Calculations on CH2CCH2(ads) → CH2CCH(ads) + H(ads) on ε-TaN(10-11) (N termination) with optB88-vdW//rev-vdW-DF2 (remark: not checked against measurements) yield a reaction energy at infinite separation of the adsorbed species of -0.80 eV.

With PBEsol, we obtain for the band of the bend of GeH bonded to three Si (2 modes per cell) at the reacting site before the step Cl* + H* → HCl(g) (at neighbouring atoms of two dimers in one row (Ge-Cl and Ge-H)) on (001)-oriented silicon (2×1 surface, bare apart from the active site) (cell covering 2.4 square nanometres) an intensity-weighted band center in the harmonic approximation of 530 cm-1.

Calculations on ion-pair production in the gas phase (e + CHF2CHF2 → CHF2CHF⁺ + F⁻ + e) (parent molecule: 1,1,2,2-tetrafluoroethane) with B2GP-PLYP-D3(BJ)//ωB97X-D3(BJ) (remark: not checked against measurements) yield a thermodynamic threshold energy at 0 K of 10.91 eV.

With PBE0-D3(BJ)//ωB97X-D3(BJ), we obtain for the gas-phase dissociative electron attachment e⁻ + n-C6H14 → CH3CHCH2CH2CH2CH3 + H⁻ (parent molecule: hexane) (remark: not checked against measurements) a thermodynamic threshold energy at 0 K of 3.40 eV.

Calculations on an unsupported 5-cation-layer (111) slab cleaved from ferroelectric o-HfO2 (Pca21) (polar axis [001], positive face: F⁻ added, negative face: O → F, 1 each per 45 Å²) with r²SCAN+rVV10 (remark: not checked against measurements) yield an average bond distance in metal layer 1 counting from the positively polarised surface of 2.112 Å, an average bond distance in metal layer 2 counting from the positively polarised surface of 2.130 Å, an average bond distance in metal layer 3 counting from the positively polarised surface of 2.131 Å, an average bond distance in metal layer 4 counting from the positively polarised surface of 2.130 Å and an average bond distance in metal layer 5 counting from the positively polarised surface of 2.105 Å.

Calculations on gaseous SiHFI (name: fluoroiodosilyl radical) with B2GP-PLYP-D3(BJ)//ωB97X-D3(BJ) yield an adiabatic ionization energy (AIE) of 7.68 eV.

Calculations on hexagonal RhB with r²SCAN+rVV10//rev-vdW-DF2 (remark: not checked against measurements) yield a formation enthalpy at 298 K including harmonic vibrational contributions of -0.451 eV per atom.

With RPBE on r²SCAN geometries, we obtain for Co solute in Ti [P6_3/mmc] (remark: the same calculation in r2SCAN missed its lab check; this route is in doubt) an equilibrium activation energy for diffusion by the interstitial mechanism, relative to its most stable site of 0.83 eV.

Calculations on CNH2* → CNH* + H* on the Ni/Si-terminated NiSi(010) surface (lattice parameters b < a < c) with rev-vdW-DF2 (remark: this method missed its lab check) yield a reaction barrier measured from the adsorbed reactant of 1.11 eV.

Calculations on gaseous SiF2ClBr (name: bromochlorodifluorosilane) with binary-encounter-Bethe (BEB) theory on Hartree-Fock orbitals with an ωB97M-V threshold (remark: not checked against measurements) yield a total EI cross section (100 eV) of 9.97 Å², a total EI cross section (200 eV) of 8.20 Å², a total EI cross section (500 eV) of 4.96 Å² and a total EI cross section (1000 eV) of 3.05 Å².

With HSE06, we obtain for (Gd, Nb) co-doped monoclinic HfO2 (P21/c) with 6.25% Gd and 6.25% Nb on the cation sites (0 GPa, Hf28Gd2Nb2O64 quasirandom supercell, single configuration) (remark: not checked against measurements) a mean electronic dielectric constant of 4.34.

Calculations on the conversion of aqueous [TiOCl3(OH)]²⁻ to [TiOCl4]²⁻ and H2O by H⁺ and Cl⁻ ions with r²SCAN-D4/SMD//B3LYP-D4 with no outer waters and a literature proton hydration energy (remark: not checked against measurements, and ωB97M-V/SMD's mean absolute error on binding constants is 8.1 log units) yield a decadic logarithm of Keq at 25 °C of 9.2.